DFT results

Q: What does r2SCAN give for tetragonal CuAuSn (I4/mmm) (under biaxial strain of +3% in the (001) plane) (remark: doubtful)?
A: The strain-induced change in total energy is 8.959 meV per atom.

Task: estimate the Stillinger-Weber (force field) result for orthorhombic ordered HgS₀.₂Te₀.₈ (Imm2) (+3% biaxial strain parallel to (010), zero out-of-plane strain).
Answer: strain-induced change in total energy 17.68 meV per atom and ⟨σ_∥⟩ (tension positive) 2.821 GPa

Task: estimate the r²SCAN+D3(BJ) result for WMo2S2Se2Te2 (P3m1) (-1% biaxial strain in the (0001) plane).
Answer: strain-induced change in total energy 3.067 meV per atom and ⟨σ_∥⟩ (tension positive) -2.308 GPa

Q: What does HISS give for orthorhombic Ba₃BiAs₄ (Immm) (+2.25% strain along [001], no Poisson relaxation)?
A: The strain-induced change in total energy is 3.685 meV per atom and the longitudinal stress in uniaxial tension (+) or compression (−) is 1.544 GPa.